Simulation summary

## stannite Cu2CdSiTe4 in I-42m, (001) surface
r²SCAN results
VBM depth below vacuum: 4.8 eV

## YSbO4 in P-1, (001) facet
r²SCAN results
VBM depth below vacuum: 5.8 eV

## Y3PrS6 in P21/m, (30-1) facet
r2SCAN+rVV10 results
remark: 4f levels left out
VBM depth below vacuum: 6.3 eV

## CdCu2GeSe2S2 in Pmn21, (010) facet
r²SCAN results
VBM depth below vacuum: 5.2 eV

## Sr4CaO5 in I4/m, (001) surface
r²SCAN results
VBM depth below vacuum: 3.8 eV

## Lu2BaO4 in Cmcm, (130) facet
r²SCAN results
VBM depth below vacuum: 4.1 eV

## NbBaCsS4 in P21/m, (001) facet
r²SCAN results
VBM depth below vacuum: 4.6 eV

## Mg2OS in Pmmn, (001) facet
r²SCAN results
VBM depth below vacuum: 5.5 eV

## LuY3N4 in Cmmm, (201) surface
r²SCAN results
VBM depth below vacuum: 3.3 eV

## strontium aluminum niobate in Fm-3m, (311) facet
r²SCAN results
VBM depth below vacuum: 5.2 eV

## SnMgCu2Te4 in I-42m, (001) facet
r2SCAN+rVV10 results
VBM depth below vacuum: 4.9 eV

## NaInS2 in R-3m, (10-14) surface
r²SCAN results
VBM depth below vacuum: 5.6 eV

## Mg3Hg2Se5 in C2, (30-2) surface
r²SCAN results
VBM depth below vacuum: 6.1 eV

## AlGd3O6 in Cmc21, (110) facet
r²SCAN results
VBM depth below vacuum: 5.1 eV

## CaHfN2 in R-3m, (10-14) surface
r²SCAN results
VBM depth below vacuum: 3.4 eV

## AcN in Fm-3m, (100) surface
r²SCAN results
VBM depth below vacuum: 2.6 eV

## Ni3Hf3Sb4 in I-43d, (110) facet, nonmagnetic calculation
r²SCAN results
VBM depth below vacuum: 4.7 eV

## BeMgS2 in I-42d, (102) facet
r²SCAN results
VBM depth below vacuum: 6.7 eV

## orthorhombic CoLa2O4, (100) facet
r²SCAN results
VBM depth below vacuum: 3.9 eV

## In2ZnCu2S5 in C222, (011) facet
r2SCAN+rVV10 results
VBM depth below vacuum: 5.3 eV

## NaPbF3 in Pnma, (100) surface
r²SCAN results
VBM depth below vacuum: 6.7 eV

## ZnMgS2 in Pna21, (110) facet
r²SCAN results
VBM depth below vacuum: 6.7 eV

## InSbS3 in Cmc21, (010) facet
r2SCAN+rVV10 results
VBM depth below vacuum: 5.7 eV

## MgZnTeSe in Pca21, (010) surface
r²SCAN results
VBM depth below vacuum: 6.0 eV